DFT results

a fit to the RPA's screening (on r2SCAN's bands) predicts that orthorhombic CdSi₂O₅ [Pbam, no. 55] has an inverse range of the screening of 1.52 Å⁻¹.
a fit to the RPA's screening (on r2SCAN's bands) gives GeSiS3 [P21/c] an inverse range of the screening of 1.22 Å⁻¹.
a fit to the RPA's screening (on r2SCAN's bands) gives LiTaTeO6 [P-31c] an inverse range of the screening of 1.42 Å⁻¹.
a fit to the RPA's screening (on r2SCAN's bands) predicts that trigonal LaRhTeO₆ [P-31c, no. 163] has an inverse range of the screening of 1.39 Å⁻¹.
a fit to the RPA's screening (on r2SCAN's bands) gives rhombohedral Ag₃BO₃ [R-3c, no. 167] an inverse range of the screening of 1.40 Å⁻¹.
a fit to the RPA's screening (on r2SCAN's bands) gives wolframite-type ScTaO₄ [P2/c, no. 13] an inverse range of the screening of 1.45 Å⁻¹.
a fit to the RPA's screening (on r2SCAN's bands) predicts that trigonal CaBeO₂ [P3₁21, no. 152] has an inverse range of the screening of 1.47 Å⁻¹.
a fit to the RPA's screening (on r2SCAN's bands) predicts that tetragonal Zn₂SiS₄ [I-42m, no. 121] has an inverse range of the screening of 1.27 Å⁻¹.